- tungstenite (WS2) (P63/mmc, no. 194), arsenic at an interstitial site: r2SCAN+rVV10 (remark: the spin is unsure; a lower state may be missing) number of unpaired electrons per defect of charge +2 1, number of unpaired electrons per defect of charge -1 0.0, μ_As in the PAW sphere at defect charge state q = +2 0.29 μ_B
- cubic CaF2, chlorine atom occupying a fluorine lattice site: DFT-r2SCAN number of unpaired electrons per defect of charge +4 0.0, number of unpaired electrons per defect of charge +2 0.0, number of unpaired electrons per defect of charge +1 1, number of unpaired electrons per defect of charge 0 0.0, μ_Cl in the PAW sphere at defect charge state q = +1 0.50 μ_B
- tetragonal BaTiO3 (P4mm, no. 99), tantalum atom occupying a barium lattice site: DFT-r2SCAN (remark: the perfect host is probably unstable at 0 K; the spin is unsure) number of unpaired electrons per defect of charge +3 0.0, number of unpaired electrons per defect of charge +2 1
- alpha-TeO2 (P41212, no. 92), carbon at an interstitial site: DFT-r2SCAN (remark: a lower state may be missing; the spin is unsure) number of unpaired electrons per defect of charge -2 0.0
- AlSb, molybdenum at an interstitial site: r2SCAN+rVV10 (remark: the spin is unsure; a lower state may be missing) number of unpaired electrons per defect of charge +2 2, number of unpaired electrons per defect of charge +1 1, number of unpaired electrons per defect of charge 0 0.0, μ_Mo in the PAW sphere at defect charge state q = +2 1.41 μ_B, μ_Mo in the PAW sphere at defect charge state q = +1 0.72 μ_B
- ceria (CeO2) (Fm-3m), Y on Ce's site: DFT-r2SCAN number of unpaired electrons per defect of charge +2 1, number of unpaired electrons per defect of charge +1 0.0, number of unpaired electrons per defect of charge -1 0.0, μ_Y in the PAW sphere at defect charge state q = +2 -0.01 μ_B
- ZnTe, chromium at an interstitial site: r2SCAN+rVV10 (remark: a lower state may be missing; the guest may have taken a host atom's site) number of unpaired electrons per defect of charge 0 4, μ_Cr in the PAW sphere at defect charge state q = 0 3.43 μ_B
- InN, oxygen at an interstitial site: DFT-r2SCAN (remark: the spin is unsure; a lower state may be missing) number of unpaired electrons per defect of charge +2 2, number of unpaired electrons per defect of charge +1 1, μ_O in the PAW sphere at defect charge state q = +2 0.40 μ_B, μ_O in the PAW sphere at defect charge state q = +1 0.15 μ_B
- 1T-HfS2 (P-3m1), Si on Hf's site: r2SCAN+rVV10 number of unpaired electrons per defect of charge +2 0.0, number of unpaired electrons per defect of charge 0 0.0, number of unpaired electrons per defect of charge -1 1, number of unpaired electrons per defect of charge -2 0.0, μ_Si in the PAW sphere at defect charge state q = -1 0.13 μ_B
- tetragonal ZrO2, palladium atom occupying a zirconium lattice site: DFT-r2SCAN (remark: the spin is unsure) number of unpaired electrons per defect of charge -4 0.0, μ_Pd in the PAW sphere at defect charge state q = +6 0.38 μ_B, μ_Pd in the PAW sphere at defect charge state q = +3 0.06 μ_B, μ_Pd in the PAW sphere at defect charge state q = -3 0.71 μ_B
- rhombohedral YOF, boron at an interstitial site: DFT-r2SCAN (remark: the spin is unsure; a lower state may be missing) number of unpaired electrons per defect of charge +3 0.0, number of unpaired electrons per defect of charge +1 0.0, number of unpaired electrons per defect of charge 0 1, number of unpaired electrons per defect of charge -1 2, number of unpaired electrons per defect of charge -2 1, number of unpaired electrons per defect of charge -3 0.0
- α-GeTe (R3m, no. 160), arsenic atom occupying a germanium lattice site: r2SCAN+rVV10 number of unpaired electrons per defect of charge +1 0.0, number of unpaired electrons per defect of charge 0 1, μ_As in the PAW sphere at defect charge state q = 0 0.21 μ_B
- InAl7N8 (Cm, no. 8), tin atom occupying an indium lattice site, alloy with ordered site occupancies: DFT-r2SCAN number of unpaired electrons per defect of charge +1 0.0, number of unpaired electrons per defect of charge 0 1
- In4AsP3 (P-43m, no. 215), tin atom occupying a phosphorus lattice site, alloy with ordered site occupancies: r2SCAN+rVV10 (remark: the spin is unsure) number of unpaired electrons per defect of charge +1 2, number of unpaired electrons per defect of charge 0 1, number of unpaired electrons per defect of charge -1 0.0, μ_Sn in the PAW sphere at defect charge state q = +1 0.42 μ_B, μ_Sn in the PAW sphere at defect charge state q = 0 0.21 μ_B
- GaAl7N8 (Cm, no. 8), zinc atom occupying an aluminum lattice site, atomically ordered alloy, substitution at the 2a Wyckoff site, 4 neighbouring N atoms, average site–N distance 1.90 Å: DFT-r2SCAN number of unpaired electrons per defect of charge 0 1, number of unpaired electrons per defect of charge -1 0.0
- rutile MgF2 (P42/mnm, no. 136), arsenic atom occupying a magnesium lattice site: DFT-r2SCAN number of unpaired electrons per defect of charge +1 0.0, number of unpaired electrons per defect of charge 0 1, number of unpaired electrons per defect of charge -1 0.0, number of unpaired electrons per defect of charge -2 1, number of unpaired electrons per defect of charge -3 0.0, μ_As in the PAW sphere at defect charge state q = 0 0.48 μ_B